When an F atom (bonded to Xe, and to Hf of the surface) of intact adsorbed XeF2 on bare monoclinic HfO2(001) (coverage 0.95 per nm²) is calculated with r²SCAN ΔSCF on r²SCAN+rVV10 geometries (remark: its lab check passed, but had no case like this; the surface is metastable, as it has a lower form; at best metastable, as a reacted form is lower; less sure, as electrons probably drifted into a level that the hole pulls down), the F 1s core-level binding energy (CLBE, from the surface's pre-adsorption vacuum level, aligned to one measured peak) is 691.10 eV.